compound; symmetry; system; functional; remark; result; experiment
PbPo (lead polonide); Fm-3m, no. 225; -; optB86b-vdW+U+SOC; -; DOS near EF (about ±0.4 eV) 0.223 states/eV per atom; -
SnSc6Te4S; C2/m, no. 12; -; DFT-r2SCAN; -; DOS near EF (about ±0.4 eV) 0.535 states/eV per atom; -
PdFe3Ir3; Cmcm, no. 63; at p = 6 GPa; DFT-r2SCAN; -; "DOS near EF (about ±0.4 eV) 0.858 states/eV per atom; largest on-site spin moment 3.107 Bohr magnetons"; -
CoIr6Al; P4/mmm; -; DFT-PBEsol; -; DOS near EF (about ±0.4 eV) 0.820 states/eV per atom; -
Ti2VSi3C6; P3m1, no. 156; -; DFT-PBEsol; -; DOS near EF (about ±0.4 eV) 0.304 states/eV per atom; -
Ni4Zr2HfGe4; Immm, no. 71; under uniaxial strain of +1% in the [100] direction, other dimensions fixed; vdW-DF2; -; DOS near EF (about ±0.4 eV) 0.449 states/eV per atom; -
CdPt2Mo; P4/mmm, no. 123; with the lattice vectors of CrPt2Cd; HISS; -; DOS near EF (about ±0.4 eV) 0.465 states/eV per atom; -
Ba3Sc2HfO9; P-3m1; -; DFT-PBEsol; -; DOS near EF (about ±0.4 eV) 0.797 states/eV per atom; -
Ni6HfGe6; P6/mmm, no. 191; -0.75% isotropic strain within the (0001) plane; PBEsol+SOC; -; DOS near EF (about ±0.4 eV) 0.586 states/eV per atom; -
Fe13Ge3; Pm-3m, no. 221; +1.5% isotropic strain within the (001) plane; DFT-PBEsol; -; "DOS near EF (about ±0.4 eV) 0.961 states/eV per atom; spin polarization near the Fermi level -5.36 %; largest on-site spin moment 2.491 Bohr magnetons; E(ε) − E(0) 2.544 meV/atom; direction-averaged in-plane stress σip (positive for tension) 2.431 GPa"; -
Al10TiTa; R-3, no. 148; -1% isotropic strain within the (11-20) plane; DFT-PBEsol; -; "DOS near EF (about ±0.4 eV) 0.444 states/eV per atom; E(ε) − E(0) 2.423 meV/atom; direction-averaged in-plane stress σip (positive for tension) -2.433 GPa"; -
Fe3In4; C2/m; at 8 GPa; DFT-PBEsol; -; "DOS near EF (about ±0.4 eV) 0.825 states/eV per atom; largest on-site spin moment 1.869 Bohr magnetons"; -
Ta3Nb4Fe; P4/mmm; spins ferromagnetic; DFT-r2SCAN; -; "DOS near EF (about ±0.4 eV) 1.045 states/eV per atom; spin polarization near the Fermi level 1.35 %; largest on-site spin moment 1.880 Bohr magnetons"; -
ZrHf3S5Te3; P3m1, no. 156; -; MS-PBEl; -; DOS near EF (about ±0.4 eV) 0.264 states/eV per atom; -
Nb2SrO5; Cmmm, no. 65; -; DFT (LDA); -; DOS near EF (about ±0.4 eV) 0.215 states/eV per atom; -
Sc4PSeS2; P2/m, no. 10; -; DFT-r2SCAN; -; DOS near EF (about ±0.4 eV) 0.447 states/eV per atom; -
RuV10; C2/m, no. 12; (001) biaxial strain, ε∥ = +2%, ε⊥ = 0; DFT-PBEsol; -; "DOS near EF (about ±0.4 eV) 1.320 states/eV per atom; E(ε) − E(0) 14.12 meV/atom; direction-averaged in-plane stress σip (positive for tension) 8.261 GPa"; -
NiMnFe2Ge8; Immm, no. 71; -; DFT-HSE06; -; "DOS near EF (about ±0.4 eV) 0.135 states/eV per atom; spin polarization near the Fermi level 41.51 %; largest on-site spin moment 2.447 Bohr magnetons"; -
In5Ag8Ni; Amm2, no. 38; -; WC; -; DOS near EF (about ±0.4 eV) 0.346 states/eV per atom; -
In4Fe; Im-3m, no. 229; magnetic moments in a 120° spiral; rVV10; -; "DOS near EF (about ±0.4 eV) 0.730 states/eV per atom; largest on-site spin moment 1.721 Bohr magnetons"; -
CuCr2S4 (copper thiochromite); Fd-3m, no. 227; I41/amd before relaxation; DFT-PBEsol; -; "DOS near EF (about ±0.4 eV) 0.433 states/eV per atom; largest on-site spin moment 2.627 Bohr magnetons"; -
PtPdFe2Te8; C2/m, no. 12; (001) biaxial strain, ε∥ = +2%, ε⊥ = 0; DFT-PBEsol; -; "DOS near EF (about ±0.4 eV) 0.748 states/eV per atom; spin polarization near the Fermi level -42.00 %; largest on-site spin moment 1.113 Bohr magnetons; E(ε) − E(0) 6.603 meV/atom; direction-averaged in-plane stress σip (positive for tension) 2.223 GPa"; -
W2ZrPd4Ge2Si2; Immm; -; DFT-r2SCAN; -; DOS near EF (about ±0.4 eV) 0.543 states/eV per atom; -
CoNiCl6; R-3m; -; rev-vdW-DF2; doubtful: the average over energy may be far from the value at the Fermi level itself, and can even change the other way; DOS near EF (about ±0.4 eV) 0.548 states/eV per atom; -
Ti6Cr7; R-3m; -; r2SCAN-L; -; DOS near EF (about ±0.4 eV) 1.048 states/eV per atom; -
SnGa3Ag12; P4/mmm, no. 123; -; DFT-r2SCAN; -; DOS near EF (about ±0.4 eV) 0.299 states/eV per atom; -
Sr3Au2Sn3Pb; P1; P1 order with 50% unlike pairs; DFT-PBEsol; -; "DOS near EF (about ±0.4 eV) 0.407 states/eV per atom; energy difference ΔE with respect to the Cm arrangement having 33% dissimilar-atom pairs -5.306 meV/atom"; -
PbInZn4Si2As8; Amm2, no. 38; uniaxial strain ∥ [010]: +1%; GAM; -; "DOS near EF (about ±0.4 eV) 0.371 states/eV per atom; E(ε) − E(0) 0.333 meV/atom; uniaxial stress σ (positive in tension) 0.564 GPa"; -
W5MoN6; P3m1; -2% biaxial strain in the (0001) plane; r2SCAN+SOC; -; DOS near EF (about ±0.4 eV) 0.613 states/eV per atom; -
HgScAu; P63/mmc; -; SG4; -; "DOS near EF (about ±0.4 eV) 0.530 states/eV per atom; E − E(P-62m) -29.84 meV/atom"; -
MnF3; C2/c; spins parallel; DFT-r2SCAN; -; "DOS near EF (about ±0.4 eV) 0.151 states/eV per atom; spin polarization near the Fermi level 100 %; largest on-site spin moment 3.813 Bohr magnetons"; MnF3 (monoclinic, C2/c): ordered moment = 4 μB (for Mn, 4.2 K)
In6Au2Pd; C2/c, no. 15; -; DFT-r2SCAN; -; "DOS near EF (about ±0.4 eV) 0.332 states/eV per atom; energy relative to the ordered Immm structure -0.193 meV/atom"; -